Si(100)-(2×1) with two H per dimer, one on each dimer atom, dicarbonyl(methylcyclopentadienyl)(nitrosyl)molybdenum adsorbed, 1.18 nm² cell; r2SCAN+rVV10; nearest-neighbor distance from the molecule's Mo to surface H 3.08 Å